orthorhombic GeH$_3$F in Cmc2$_1$, orthorhombic by r2SCAN+rVV10 => ΔE$_f$ -0.58 eV per atom
orthorhombic Ba$_2$PtP$_2$ in Cmc2$_1$, orthorhombic by DFT (PBE) => ΔE$_f$ -1.04 eV per atom
orthorhombic CdZn$_2$O$_3$ in Cmc2$_1$, orthorhombic by DFT (r2SCAN) => mean atomic volume 13.1 Å³ per atom
rhombohedral TlInTe$_2$ (thallium indium ditelluride) in R$\bar{3}$m, rhombohedral by DFT (r2SCAN) => magnetization M 0.00 Bohr magnetons per atom